| crystal | system | functional | remark | segregation energy from the ninth to the third atomic layer (under a dimer row), negative if favourable [eV] |
|---|---|---|---|---|
| 2×1-reconstructed clean Ge(001) | neutral In atom on Ge's site, slab model with a 1.28 nm² lateral cell | r²SCAN+rVV10 | this method missed its lab check; includes a rearrangement of the surface | -0.35 |
| clean Si(001)-2×1, with its top layer of Sb | neutral Ga atom on Si's site, 2.36 nm² cell | r²SCAN+rVV10 | this method missed its lab check; includes a rearrangement of the surface | 0.08 |